First-principles data

Crystal, Case, Method, Remark, "max. optical phonon freq. at Γ (40-atom cell, no NAC) [1/cm]"
8-formula-unit CaTiO₃ perovskite supercell with 2 Ba substituted for Ca and 2 Zr for Ti, "one quasi-random supercell, relaxed to zero stress, SG Cc", DFT (PBEsol), not checked against measurements, 804